PbGeSO6 [P312] | DFT-HSE06 | conduction-band effective mass: 0.83 m_e
Xe [Im-3m] | DFT (LDA) | conduction-band effective mass: 0.34 m_e